Computed values

* chalcopyrite AgInSe2 (space group I-42d), +0.5% biaxial strain in the (110) plane: OFR2 (remark: doubtful: the gap is so narrow that the bands may be crossed or inverted) calculated bandgap energy 0.1 eV [expt.: unstrained AgInSe2 (I-42d): band gap 1.2 eV]
* cubic Zr3TiO8 (space group No. 215), +2.4% biaxial strain parallel to (001): DD-r²SCANH calculated bandgap energy 5.4 eV
* monoclinic Ca2GaTe4 (space group No. 11), in the Ba2GaTe4 lattice: optB88-vdW calculated bandgap energy 0.0 eV
* Ba2Cu2Te2Se (space group C2/m): HSE06 calculated bandgap energy 1.7 eV
* D03 Fe3Ga: WC calculated bandgap energy 0.0 eV
* SnGeO4 (space group Cmmm), -2.4% biaxial strain in the (100) plane: TPSS calculated bandgap energy 1.4 eV
* monoclinic YIrAgAl5 (space group No. 12), uniaxial [010] strain of +2%, laterally clamped: HSE06 calculated bandgap energy 0.0 eV
* NbZnI4 (space group C2/m), on the lattice of NbCdI4: rev-vdW-DF2 calculated bandgap energy 0.0 eV
* monoclinic Sr2CuN2O8 (space group No. 12): HSE06 calculated bandgap energy 2.7 eV
* trigonal PdAg2Cu3Sn6 (space group No. 156): vdW-DF-cx calculated bandgap energy 0.0 eV
* Mo5RhPt2 (space group P3m1): r2SCAN calculated bandgap energy 0.0 eV
* monoclinic Y2ScAlN4 (space group No. 12): HSE06 calculated bandgap energy 1.3 eV
* tetragonal MgCdZn2S4 (space group No. 121), +1.5% biaxial strain parallel to (001): HSE06 calculated bandgap energy 3.1 eV
* tetragonal LiSr2AuO4 (space group No. 123), +1% biaxial strain parallel to (001): WC calculated bandgap energy 1.3 eV
* C7H7NO2S4 (space group P21/c): revM06 calculated bandgap energy 3.9 eV
* La2Ir5PtCd (space group Cm), at 10 GPa: vdW-DF-cx calculated bandgap energy 0.0 eV